| compound | space group | method | net spin moment (with spin-orbit coupling) [μB per formula unit] |
|---|---|---|---|
| TaNi9Al2 | P4/mmm | DFT (r2SCAN) | 0.77 |
| F8 K1 Na2 Th1 | #119 | DFT (r2SCAN) | 0.96 |
| Hg1 K2 Np3 O12 | #12 | DFT (r2SCAN) | 0.95 |
| Ac1 Cs4 O12 Pa3 | #229 | DFT (r2SCAN) | 0.15 |
| Ni7Sn | P-6m2 | DFT (r2SCAN) | 3.76 |
| La4CTe | C2/c | DFT (r2SCAN) | 1.00 |
| Fe3 O15 Sr5 W2 | #87 | r²SCAN+U | 9.00 |
| Ba4 I2 Pd1 S1 | #10 | r²SCAN+rVV10 | 1.45 |
| Ni5 Sn1 | #65 | DFT (r2SCAN) | 2.06 |
| Ir2 La5 Sb1 | #140 | DFT (r2SCAN) | 0.43 |
| Ba3 O9 Sc2 Ta1 | #164 | DFT (r2SCAN) | 1.00 |
| Ga1 Sc8 Te3 | #6 | DFT (r2SCAN) | 0.34 |